Calculated properties

Task: estimate the r2SCAN+SOC result for the TiIrZn2(110) surface (F-43m, No. 216) (12.9 Å film) (remark: doubtful: the cells may differ in a second way, such as a distortion that only some of them made, so their differences needn't come from the stated change).
Answer: density of states within about 0.2 eV of the Fermi level 0.571 states/eV per atom

Q: What does MS1 give for the AgCu4(001) surface (C2/m, No. 12) (8.2 Å film) (remark: doubtful)?
A: The density of states within about 0.2 eV of the Fermi level is 0.360 states/eV per atom.

Q: What does DFT-r2SCAN give for Pd7In (I4/mmm)?
A: The density of states within about 0.2 eV of the Fermi level is 1.171 states/eV per atom.

Q: What does DFT-PBEsol give for the YbGa2Al2(100) surface (I4/mmm, No. 139) (6.2 Å film) (remark: doubtful)?
A: The density of states within about 0.2 eV of the Fermi level is 2.091 states/eV per atom.